formula & space group & system & theory & result \\
\hline
MgCdSn2O6 & R3 & - & SevenNet-l3i5+D3(BJ) (machine-learned potential) & mean atomic volume 12.3 Å^3/atom \\
rhombohedral Al$_4$NP$_2$As & R3m & - & GFN1-xTB (tight binding) & elastic stiffness constant C$_{44}$ 26.00 GPa \\
WC-type MoP & - & -2% (10$\bar{1}$0) biaxial strain & SevenNet-l3i5 (machine-learned potential) & lowest optical-branch frequency at the BZ center (negative for an imaginary mode) 350.8 1/cm \\
monoclinic YInGa$_2$O$_6$ & Cm & -2.4% strain applied along the [100] axis & DFT-PBE & a-axis length 12.10 Å; unit-cell edge length b 3.402 Å; c-axis lattice parameter 6.189 Å; calculated density 5.768 g/cm³; mean nearest-neighbor separation 1.962 Å; shortest Ga–neighbor distance in the first coordination shell 1.854 Å \\